DFT results

r2SCAN run on W (Pm-3n, no. 223), A15-type, [110] tensile loading, transverse and shear stresses relaxed finished: distance between the W-W neighbours that the load stretches most (at 0% tensile strain) = 2.823 Å, distance between the W-W neighbours that the load stretches most (at 1% tensile strain) = 2.849 Å, distance between the W-W neighbours that the load stretches most (at 2.5% tensile strain) = 2.887 Å, distance between the W-W neighbours that the load stretches most (at 5% tensile strain) = 2.951 Å, distance between the W-W neighbours that the load stretches most (at 7.5% tensile strain) = 3.013 Å, distance between the W-W neighbours that the load stretches most (at 10% tensile strain) = 3.073 Å